First-principles data

TiO2 (P6222), at 6 GPa; r2SCAN; calculated minimum direct band gap: 4.234 eV [experiment: TiO2 (anatase, I41/amd) at ambient pressure: smallest direct gap 3.5 eV]
ScGa3O6 (R3); r2SCAN; calculated minimum direct band gap: 4.277 eV